Simulation summary

[r²SCAN+rVV10] C17H23NO4 in P1: occupation n_2p per N atom = 3.1, centroid of the occupied N 2p PDOS (E_VBM = 0) = -3.71 eV
[DFT-r2SCAN] Mn5Si in Amm2: formation energy = -0.14 eV atom⁻¹
[DFT-HSE06] Ba2NdPaO6 in Fm-3m (remark: 4f levels left out): computed smallest direct gap = 5.36 eV, bandgap calculated with spin–orbit coupling (SOC) = 4.82 eV, computed min. direct gap (incl. SOC) = 4.96 eV
[DFT-r2SCAN] Ti5ZnAl2 in I4/mmm: Fermi-level density of states = 0.97 per eV per atom
[DFT-r2SCAN] Cs3Zn(NO3)I4 in Pnma: non-SOC r2SCAN band gap = 3.62 eV
[r²SCAN+rVV10] BaCaMgP2 in Cmc21: hole effective mass along the c axis = 0.26 m0, hole eff. mass (b direction) = 1.3 m0, m_h* (∥ a) = 1.3 m0
[DFT-r2SCAN] LaMg10Zn2 in Fmmm: magnitude of the Zn quadrupole coupling constant = 5.07 MHz, highest-frequency Zn NQR line = 1.52 MHz
[DFT-r2SCAN] Y4PtPSe2 in P2/m: volume-specific absorption cross-section σ_abs/V of a small sphere in H₂O (400–700 nm) = 11 μm²/μm³, volume-specific absorption cross-section σ_abs/V of a small sphere in H₂O (700–1350 nm) = 17 μm²/μm³
[r²SCAN+rVV10] LaCuTe2 in P2/m: formation energy = -1.13 eV atom⁻¹
[DFT-r2SCAN] Ni8Pd6Cu in P-1: worst-axis resistivity scaling figure of merit ρ_0 × λ = 13.6 ×10⁻¹⁶ Ω m², spin polarization P of the electric current = 64 %
[DFT-r2SCAN] BaGa12Ge4 in Im-3: barium 5d density of states at the Fermi energy per eV per barium atom = 0.26, gallium 4s density of states at the Fermi energy per eV per gallium atom = 0.050, gallium 4p density of states at the Fermi energy per eV per gallium atom = 0.29, germanium 4s density of states at the Fermi energy per eV per germanium atom = 0.042, germanium 4p density of states at the Fermi energy per eV per germanium atom = 0.29
[r²SCAN+U shifted to the HSE06 gap] Ba2AlWO6 in I4/mmm: n_⊥c (λ = 589 nm) = 2.26, c-axis refractive index at 589 nm = 2.31
[DFT-r2SCAN] LaNi4Si in Cmmm: shear modulus = 57.9 GPa, elastic modulus (E) = 154 GPa, Poisson's ratio = 0.33, ρ = 7.87 g/cc, hydrostatic bulk modulus = 147 GPa, A_U = 0.35
[r²SCAN+U] Li2FeF6 in P42/mnm: Curie–Weiss temperature = -4.2 K
[r²SCAN+U] RbPuF4 in Pnma: occupation n_2p per F atom = 5.6, centroid of the occupied F 2p PDOS (E_VBM = 0) = -5.31 eV
[DFT-r2SCAN] Sc2Co3Ge in P63/mmc: computed E_gap = 0.00 eV
[DFT-r2SCAN] Ca3InAs2N in Immm: occupation n_5s per In atom = 1.0, mean energy of the filled indium 5s states measured from the Fermi level = -6.26 eV, occupation n_5p per In atom = 1.5, mean energy of the filled indium 5p states measured from the Fermi level = -3.92 eV, occupation n_4s per As atom = 1.7, mean energy of the filled arsenic 4s states measured from the Fermi level = -9.90 eV
[DFT-HSE06] CaCuW2O8 in P-1: computed smallest direct gap = 3.74 eV, bandgap calculated with spin–orbit coupling (SOC) = 3.60 eV
[r²SCAN+rVV10] MgSnBi2 in I-42d: interband contribution to ε_2 at 3 eV = 15, interband contribution to ε_2 at 5 eV = 7.0
[r²SCAN+rVV10] Rb3MgCd2Br9 in P-3m1: formation energy = -1.55 eV atom⁻¹
[DFT-r2SCAN] HfZrCu in P4/mmm: shortest Hf–Cu bond length = 2.83 Å, shortest Zr–Cu bond length = 2.86 Å
[DFT-r2SCAN] U3Co2Si7 in Cmmm: computed E_gap = 0.00 eV
[DFT-r2SCAN] Y3MgAl8 in P3m1: mean Y Bader volume = 17.1 Å^3, mean Mg Bader volume = 7.3 Å^3, mean Al Bader volume = 22.3 Å^3
[DFT-r2SCAN] PdTi2Se4 in C2/m: 11 component of the elastic stiffness tensor in Voigt notation = 99.5 GPa, 12 component of the elastic stiffness tensor in Voigt notation = 47.8 GPa, 13 component of the elastic stiffness tensor in Voigt notation = 57.5 GPa, 22 component of the elastic stiffness tensor in Voigt notation = 135 GPa, 23 component of the elastic stiffness tensor in Voigt notation = 55.7 GPa, 33 component of the elastic stiffness tensor in Voigt notation = 120 GPa